First-principles data

According to vdW-DF-cx, a neutral interstitial O atom (O_i) in Ge2PbC3 (P3m1, trigonal) (supercell size: 24 atoms) has an electronic DOS in a window of about ±0.4 eV centered on the Fermi energy of 0.110 states/eV per atom.